DFT results

The (11-20) surface plane of rhombohedral IrCo2AgAl4 (R-3m) (4.2 Å film) was studied in r2SCAN, where its DOS near E_F (about ±0.2 eV) equals 0.738 states/eV per atom.